Calculated properties

Al(C2H5)2(acac) adsorbed on Al-terminated NiAl(100), acac: acetylacetonate by detailed balance with unit sticking on r²SCAN+rVV10//rev-vdW-DF2 (remark: the same calculation in rev-vdW-DF2 missed its lab check on binding energies) => common logarithm of the desorption rate coefficient k_des in s⁻¹ at 200 °C -17.4, common logarithm of the desorption rate coefficient k_des in s⁻¹ at 300 °C -10.8, common logarithm of the desorption rate coefficient k_des in s⁻¹ at 400 °C -6.2
SiCl3CH3 on the Mo/Si-terminated (110) surface of tetragonal MoSi2 by detailed balance with unit sticking on rev-vdW-DF2 (remark: this method missed its lab check on binding energies) => common logarithm of the desorption rate coefficient k_des in s⁻¹ at 200 °C -0.7, common logarithm of the desorption rate coefficient k_des in s⁻¹ at 300 °C 2.2, common logarithm of the desorption rate coefficient k_des in s⁻¹ at 400 °C 4.3
AlH(CH3)Cl adsorbed on Al-terminated Ni2Al3(10-11) by detailed balance with unit sticking on RPBE//rev-vdW-DF2 (remark: the same calculation in rev-vdW-DF2 missed its lab check on binding energies) => common logarithm of the desorption rate coefficient k_des in s⁻¹ at 200 °C -0.1, common logarithm of the desorption rate coefficient k_des in s⁻¹ at 300 °C 2.9, common logarithm of the desorption rate coefficient k_des in s⁻¹ at 400 °C 5.0
CH3OH on Si/Ti-terminated Ti5Si3(0001) by detailed balance with unit sticking on RPBE//rev-vdW-DF2 (remark: the same calculation in rev-vdW-DF2 missed its lab check on binding energies; the program warned about an electronic state) => common logarithm of the desorption rate coefficient k_des in s⁻¹ at 200 °C 11.4, common logarithm of the desorption rate coefficient k_des in s⁻¹ at 300 °C 12.1, common logarithm of the desorption rate coefficient k_des in s⁻¹ at 400 °C 12.6
BH2OC(CF3)(CHC(CF3)(O)) on Ir(111) by detailed balance with unit sticking on r²SCAN+rVV10//rev-vdW-DF2 (remark: the same calculation in rev-vdW-DF2 missed its lab check on binding energies; a bond is so stretched that an adsorbate may be little more than its pieces; a lower, chelated state may have been missed; some starts fell apart, so it may be short-lived) => common logarithm of the desorption rate coefficient k_des in s⁻¹ at 200 °C -13.9, common logarithm of the desorption rate coefficient k_des in s⁻¹ at 300 °C -8.1, common logarithm of the desorption rate coefficient k_des in s⁻¹ at 400 °C -4.1
(CH3)3CNH2 on Hf/N-terminated HfN(100) by detailed balance with unit sticking on rev-vdW-DF2 (remark: this method missed its lab check on binding energies) => common logarithm of the desorption rate coefficient k_des in s⁻¹ at 200 °C 4.2, common logarithm of the desorption rate coefficient k_des in s⁻¹ at 300 °C 6.4, common logarithm of the desorption rate coefficient k_des in s⁻¹ at 400 °C 7.9
Al/Cu-terminated η2-CuAl(001) (axes b < c < a) with adsorbed cyclo[CH2CH2CH2CH2CH2] by detailed balance with unit sticking on optB88-vdW//rev-vdW-DF2 (remark: the same calculation in rev-vdW-DF2 missed its lab check on binding energies) => common logarithm of the desorption rate coefficient k_des in s⁻¹ at 200 °C 10.6, common logarithm of the desorption rate coefficient k_des in s⁻¹ at 300 °C 11.4, common logarithm of the desorption rate coefficient k_des in s⁻¹ at 400 °C 11.9
Cu(acac)2 adsorbed on Al-terminated θ-CuAl2(001), acac: acetylacetonate by detailed balance with unit sticking on optB88-vdW//rev-vdW-DF2 (remark: the same calculation in rev-vdW-DF2 missed its lab check on binding energies; the surface itself rearranges) => common logarithm of the desorption rate coefficient k_des in s⁻¹ at 200 °C -32.6, common logarithm of the desorption rate coefficient k_des in s⁻¹ at 300 °C -23.4, common logarithm of the desorption rate coefficient k_des in s⁻¹ at 400 °C -17.0
AlH3 on Al/Ru-terminated RuAl(110) by detailed balance with unit sticking on r²SCAN+rVV10//rev-vdW-DF2 (remark: the same calculation in rev-vdW-DF2 missed its lab check on binding energies; the slab's lower magnetic state isn't used) => common logarithm of the desorption rate coefficient k_des in s⁻¹ at 200 °C -30.0, common logarithm of the desorption rate coefficient k_des in s⁻¹ at 300 °C -22.1, common logarithm of the desorption rate coefficient k_des in s⁻¹ at 400 °C -16.5
Al(C2H5)2Br on Al-terminated ZrAl3(110) with the ZrAl₃-type (D0₂₃) structure by detailed balance with unit sticking on r²SCAN+rVV10//rev-vdW-DF2 (remark: the same calculation in rev-vdW-DF2 missed its lab check on binding energies; some starts fell apart, so it may be short-lived) => common logarithm of the desorption rate coefficient k_des in s⁻¹ at 200 °C -1.0, common logarithm of the desorption rate coefficient k_des in s⁻¹ at 300 °C 2.2, common logarithm of the desorption rate coefficient k_des in s⁻¹ at 400 °C 4.5
HCHO/Rh(100) adsorption system by detailed balance with unit sticking on rev-vdW-DF2 (remark: this method missed its lab check on binding energies) => common logarithm of the desorption rate coefficient k_des in s⁻¹ at 200 °C 1.5, common logarithm of the desorption rate coefficient k_des in s⁻¹ at 300 °C 4.2, common logarithm of the desorption rate coefficient k_des in s⁻¹ at 400 °C 6.1
Co(Me-amd)2 adsorbed on Al/Co-terminated CoAl(110), Me-amd: N,N'-dimethylacetamidinate by detailed balance with unit sticking on rev-vdW-DF2 (remark: this method missed its lab check on binding energies) => common logarithm of the desorption rate coefficient k_des in s⁻¹ at 400 °C -2.8
Al(Me-amd)Cl2 adsorbed on Al/Rh-terminated RhAl(110), Me-amd: N,N'-dimethylacetamidinate by detailed balance with unit sticking on r²SCAN+rVV10//rev-vdW-DF2 (remark: the same calculation in rev-vdW-DF2 missed its lab check on binding energies) => common logarithm of the desorption rate coefficient k_des in s⁻¹ at 200 °C -1.0, common logarithm of the desorption rate coefficient k_des in s⁻¹ at 300 °C 2.7
Si(CH3)3(N(C(CH3)(NCH3))(CH3)) adsorbed on Ni(111) by detailed balance with unit sticking on optB88-vdW//rev-vdW-DF2 (remark: the same calculation in rev-vdW-DF2 missed its lab check on binding energies) => common logarithm of the desorption rate coefficient k_des in s⁻¹ at 200 °C 5.4, common logarithm of the desorption rate coefficient k_des in s⁻¹ at 300 °C 8.2, common logarithm of the desorption rate coefficient k_des in s⁻¹ at 400 °C 10.2
HN(CH3)2 on a ScSi(010) surface terminated by both Sc and Si atoms (indexed with c < a < b) by detailed balance with unit sticking on optB88-vdW//rev-vdW-DF2 (remark: the same calculation in rev-vdW-DF2 missed its lab check on binding energies) => common logarithm of the desorption rate coefficient k_des in s⁻¹ at 200 °C 3.9, common logarithm of the desorption rate coefficient k_des in s⁻¹ at 300 °C 6.0, common logarithm of the desorption rate coefficient k_des in s⁻¹ at 400 °C 7.5
Hf(N(CH3)2)4 adsorbed on Si-terminated HfSi(210) (axes b < c < a) by detailed balance with unit sticking on r²SCAN+rVV10//rev-vdW-DF2 (remark: the same calculation in rev-vdW-DF2 missed its lab check on binding energies) => common logarithm of the desorption rate coefficient k_des in s⁻¹ at 200 °C -8.2, common logarithm of the desorption rate coefficient k_des in s⁻¹ at 300 °C -2.7, common logarithm of the desorption rate coefficient k_des in s⁻¹ at 400 °C 1.2
SiCl3N(CH3)2 surface species on NiSi(010) with Ni and Si in the outermost layer (axis lengths b < a < c) by detailed balance with unit sticking on rev-vdW-DF2 (remark: this method missed its lab check on binding energies) => common logarithm of the desorption rate coefficient k_des in s⁻¹ at 200 °C 10.9, common logarithm of the desorption rate coefficient k_des in s⁻¹ at 300 °C 11.9, common logarithm of the desorption rate coefficient k_des in s⁻¹ at 400 °C 12.7
MoH2Cp2 adsorbed on Mo(111) by detailed balance with unit sticking on rev-vdW-DF2 (remark: this method missed its lab check on binding energies; an adsorbate's ring lies on the surface, and has nearly left its metal; some starts fell apart, so it may be short-lived) => common logarithm of the desorption rate coefficient k_des in s⁻¹ at 200 °C -39.3, common logarithm of the desorption rate coefficient k_des in s⁻¹ at 300 °C -29.3, common logarithm of the desorption rate coefficient k_des in s⁻¹ at 400 °C -22.4